DFT results

pristine copper (100) substrate, N atom (in H8NSi3; bonded to 3 Si, and to Cu of the surface) of reacted trisilylamine (split into H8NSi3 (on Cu) and H (on Cu)), surface concentration Γ = 0.99 nm⁻² | r²SCAN+rVV10 (remark: other products may be lower) | shortest bond length N-Si: 1.74 Å | longest bond length N-Si: 1.84 Å | bond length N-Cu (to the surface): 2.24 Å | height above the adsorbate-free surface's top heavy atom: 2.3 Å
clean β-Si3N4(0001) slab, surface N atom (bonded to 2 Si, and to C of the adsorbate; 0.3 Å below the adsorbate-free surface's top heavy atom) beside intact adsorbed RuCp2, surface concentration Γ = 0.67 nm⁻² | r²SCAN+rVV10 (remark: the surface is metastable, as it has a lower form; partly dissociated, with a bond stretched by over 18%) | shortest bond length N-Si: 1.72 Å | longest bond length N-Si: 1.73 Å | bond length N-C (to the adsorbate): 1.47 Å